Calculated properties

orthorhombic SrCe2O4 (#62) by r2SCAN+U => formation energy relative to the convex hull 21 meV per atom, mass per unit volume 6.28 g/cm^3